Compound & Symmetry & System & Method & Work function Φ [eV] \\
\hline
antiperovskite manganese nickel nitride (110) surface & Pm$\bar{3}$m, #221 & terminated by 2 Mn over MnNiN & r²SCAN & 3.9 \\
Yb$_{2}$Zn$_{3}$Ge$_{3}$ (ytterbium zinc germanide) & C2/m, #12 & (010) surface plane, terminated by Yb$_{2}$Zn$_{3}$Ge$_{3}$ over Yb$_{2}$Zn$_{3}$Ge$_{3}$ & r²SCAN & 4.0 \\
zirconium monosulfide (ZrS) & I4$_{1}$md, #109 & (101) surface plane, terminated by S over Zr & r²SCAN & 4.2 \\
chrome carbide (Cr$_{3}$C$_{2}$) & Cmcm, #63 & (001) surface plane, terminated by Cr over C & r²SCAN & 4.3 \\
Ca-Bi compound Ca$_{11}$Bi$_{10}$ & I4/mmm, #139 & (110) surface plane, terminated by Ca$_{2}$Bi (out of Ca$_{4}$Bi) over Ca & r2SCAN+rVV10 & 3.5 \\
Zr-Sn-Bi compound ZrSnBi & P4/nmm, #129 & (100) surface plane, terminated by ZrSnBi over ZrSnBi & r2SCAN+rVV10 & 4.2 \\
TiW7 & Im-3m & (211) surface, ending in TiW3 over 4 W & r²SCAN & 4.1 \\
Np-Pd compound NpPd$_{3}$ & Pm$\bar{3}$m, #221 & (110) surface plane, terminated by NpPd over 2 Pd & r²SCAN & 2.9 \\
TiTaN$_{2}$ (titanium tantalum nitride) & P4/mmm, #123 & (110) surface plane, terminated by TiTaN$_{2}$ over TiTaN$_{2}$ & r²SCAN & 2.9 \\
Mg$_{2}$Si$_{5}$N$_{8}$ (001) surface & Cc, #9 & terminated by Si over N & r²SCAN & 5.4 \\
ThRu$_{4}$P$_{12}$ (thorium ruthenium phosphide) & Im$\bar{3}$, #204 & (110) surface plane, terminated by half a plane of P over P & r²SCAN & 5.2 \\
Zr5Pb3Sb & P63/mcm & (10-10) surface, ending in Zr over Zr and Pb & r²SCAN & 3.8 \\
Ti$_{2}$Co$_{2}$Ir$_{2}$GaAl (101) surface & P$\bar{4}$m2, #115 & terminated by 2 Co over GaAl & r²SCAN & 3.7 \\
Mn3Cr2Te8 & P-3m1 & (0001) surface, ending in 3 Te over Te & r2SCAN+rVV10 & 5.1 \\
Hf-Ti-Cu-Sn compound HfTiCu$_{2}$Sn$_{4}$ & P4mm, #99 & (101) surface plane, terminated by half a plane of Sn over Sn & r²SCAN & 4.5 \\
V$_{3}$(P$_{2}$S$_{6}$)$_{2}$ (101) surface & C2, #5 & terminated by half a plane of S over 2 P, half a plane of S and V$_{3}$S$_{8}$ & r2SCAN+rVV10 & 5.7 \\
HfZr5N5 & C2/m & (001) surface, ending in half a plane of Zr over ZrN & r²SCAN & 3.0 \\
La-Au compound La$_{5}$Au$_{2}$ & C2/c, #15 & (100) surface plane, terminated by La over Au & r²SCAN & 2.5 \\
La6N3SeS2 & C2/m & (001) surface, ending in half a plane of N over La and S & r²SCAN & 2.8 \\
Sr-Zn-Al compound Sr$_{4}$Zn$_{3}$Al & Pmm2, #25 & (010) surface plane, terminated by Sr$_{2}$ZnAl over Sr$_{2}$Zn$_{2}$ & r²SCAN & 3.1 \\
Co$_{3}$InN (cobalt indium nitride) & Pm$\bar{3}$m, #221 & (111) surface plane, terminated by half a plane of N over Co$_{3}$In & r²SCAN & 4.7 \\
Fe-Pt compound Fe$_{3}$Pt & Fm$\bar{3}$m, #225 & (100) surface plane, terminated by 2 Fe over FePt & r²SCAN & 3.5 \\
Pd3Sn4 & C2/m & (001) surface, ending in PdSn over Sn & r²SCAN & 4.4 \\
NpPd2Si2 & I4/mmm & (001) surface, ending in Np over Si & r²SCAN & 2.6 \\